Calculated properties

AgRhF4 (space group Cmmm)
functional: r2SCAN shifted to the HSE06 gap
photon energy at which the direct absorption coefficient reaches 1 μm⁻¹: 3.00 eV
theoretical absorption onset energy minus bandgap: 0.24 eV
photon energy at which the direct absorption coefficient reaches 10 μm⁻¹: 3.53 eV
direct optical absorption coefficient α at λ = 589 nm: 0.00 per μm
η_max of an ideal 0.5 μm thick solar cell (direct transitions only): 4.5 %